Simulation summary

CoVSe4 in Cm was studied in r2SCAN+rVV10, where its formation energy equals -0.6 eV atom⁻¹.
A native Te interstitial in ordered GeTe0.5Se0.5 in No. 6 was studied in r2SCAN+rVV10 with HSE06 band edges (remark: further charges may be stable), where its trap level E_t − E_v (0/-2) equals 0.18 eV and its trap depth E_c − E_t (0/-2) equals 0.02 eV.
Al incorporated on the Zn sublattice in Zn4P6ON12 in No. 217 was studied in r2SCAN with HSE06 band edges, where its trap level E_t − E_v (+1/0) equals 3.70 eV, its trap depth E_c − E_t (+1/0) equals 0.93 eV, its trap level E_t − E_v (0/-1) equals 3.75 eV and its trap depth E_c − E_t (0/-1) equals 0.89 eV.
Within HSE, the (101) surface of Cu2CoSiS4 in I-42m (ending in half a plane of Co over S, from the bulk band edges) is found to have an ionization potential (IP) of 6.5 eV.
Within r2SCAN with HSE06 band edges, Ni incorporated on the Al sublattice in Ag2Al2TeS3 in No. 5 (remark: further charges may be stable) is found to have an emission FWHM at 300 K for electron capture in charge state 0 of 0.26 eV.
Al incorporated on the Ti sublattice in tetragonal BTO in No. 99 was studied in r2SCAN with HSE06 band edges (remark: By its imaginary polar vibration the perfect crystal would distort at 0 K, and these numbers are for the undistorted form), where its number of unpaired electrons in the +1 charge state equals 0.00, its number of unpaired electrons in the 0 charge state equals 1 and its number of unpaired electrons in the -1 charge state equals 0.00.
UCoAs2 in No. 129 was studied in r²SCAN, where its electronic density of states N(E_F) with SO coupling equals 0.59 per eV per atom.
Within r²SCAN, Zn(i) migration in orthorhombic yttrium trifluoride in No. 62 (charge state 0) is found to have an E_mig along [0 1 0] of 0.47 eV and a three-dimensional diffusion barrier (upper limit) of 0.94 eV.
Within r²SCAN, the (110) surface plane of Bi2O2(SO4) in No. 15 (top layer Bi, then Bi and 5 O, from the bulk band edges) is found to have a CBM depth below vacuum of 2.3 eV.
Within r2SCAN+rVV10, a MgHgSn2As4(001) slab in No. 82 (top layer a half-occupied layer of As, then MgSn, from the bulk band edges) is found to have a CBM depth below vacuum of 5.0 eV.
Within r2SCAN+rVV10 with HSE06 band edges, Co incorporated on the Te sublattice in BaTeS3 in No. 62 (at the allowed chemical potentials that minimize its formation energy) is found to have an energy of formation for net charge +3 with the electron chemical potential at the VBM of 0.14 eV, an energy of formation for net charge +2 with the electron chemical potential at the VBM of 0.36 eV, an energy of formation for net charge +1 with the electron chemical potential at the VBM of 1.04 eV, an energy of formation for net charge 0 with the electron chemical potential at the VBM of 1.83 eV, an energy of formation for net charge -1 with the electron chemical potential at the VBM of 3.01 eV and an energy of formation for net charge -2 with the electron chemical potential at the VBM of 4.72 eV.
Hf2ON2 in No. 139 was studied in r²SCAN, where its formation energy equals -2.4 eV atom⁻¹.